Calculated properties

[r2SCAN+rVV10, averaged at 300 K] In2CaTe4 (R-3m, No. 166): mean hole effective mass mh* = 1.07 m_e
[r2SCAN+D4] Bi2Te (P-3m1, No. 164): density = 8.52 g/cm^3, ΔE vs. competing phases = 6 meV atom⁻¹, D(EF) = 0.04 per eV per atom
[r2SCAN] Sr3CN2F4 (Cmmm, No. 65): computed electronic band gap = 2.26 eV
[r2SCAN] SrAgAs (P63/mmc): density = 6.01 g/cm^3, cohesive energy (E_coh) = 3.43 eV atom⁻¹
[HSE06] KCl3·2H2O (P-1, No. 2): computed electronic band gap = 3.43 eV
[r2SCAN] NbScB4 (P6/mmm, No. 191): r2SCAN square-wire resistivity ρ (w = 8 nm, T = 300 K) = 24.2 μΩ-cm
[DD-r2SCANH with spin-orbit coupling] tetragonal double perovskite TaYBa2O6: minimum direct energy gap less the fundamental gap with the dielectric-dependent hybrid DD-r²SCANH = 0.00 eV
[HSE06] NbRbS2 (P63/mmc, No. 194): computed smallest direct gap = 1.52 eV